Within PBEsol, NbTaBaO6 (Cm) is found to have a lowest zone-centre optic mode frequency (negative when imaginary) of 80.81 cm^-1, an average electronic part of the relative permittivity of 4.089 and a long-wavelength refractive index n_∞ averaged over polarisation directions of 2.022.
In2V3TaC2 (P3m1) was studied in MS2, where its electronic density of states near the Fermi level (within about 0.2 eV) equals 0.643 states/eV per atom.
AlAg2Cu (I4/mmm) was studied in r2SCAN (remark: doubtful), where its average v_F equals 12.82 10⁵ m/s.
NbTa2Se6H3 (Cm) was studied in LDA (remark: doubtful: it includes the strain energy of another functional's geometry), where its mixing energy relative to TaSe2H and NbSe2H in the R3m structure equals -0.853 meV/atom.
Within TPSS, K2HfRuO6 (Fm-3m) (on the lattice of K2NbRuO6) (remark: doubtful: a missing or small moment may come from starting with too little spin, or none) is found to have a computed band-gap energy of 0.0 eV.
Within MACE-MPA-0 (machine-learned potential), AuPtTi2 (Cmmm) is found to have a ΔE_f of -0.6 eV per atom.
Within PBEsol, PtCaSe6 (P-1) is found to have a modulus of rigidity (Hill average) of 14.86 GPa, an E_VRH of 36.94 GPa, a Poisson's ratio from the Hill-averaged bulk and shear moduli of 0.242, a polycrystalline longitudinal sound velocity of 2.790 km/s and a S-wave velocity of the polycrystalline material of 1.627 km/s.
Within LDA, FeMnSi8 (Cmmm) is found to have a net magnetic moment μ of 0.0 μ_B/atom.
Within DD-r²SCANH+SOC, ScBiSe2Cl2 (Cm) is found to have a computed band-gap energy of 2.7 eV.
La2SbS (C2/m) was studied in MACE-MPA-0 (machine-learned potential), where its maximum zone-centre phonon frequency ω_max of the modelled cell equals 183.4 cm^-1.
Pd2Ni (I4/mmm) (+3% uniaxial strain along [001], other dimensions held) was studied in r2SCAN, where its average nearest-neighbor distance ⟨d_NN⟩ equals 2.611 angstrom, its min. Pd–1NN distance equals 2.611 angstrom and its maximum first-shell bond length around palladium equals 2.859 angstrom.
Within MACE-MPA-0+D3(BJ) (machine-learned potential), copper metavanadate (P-1) (uniaxial strain ∥ [001]: -1%) (remark: without LO-TO splitting) is found to have a highest-frequency Γ mode without LO–TO splitting of 839 cm^-1.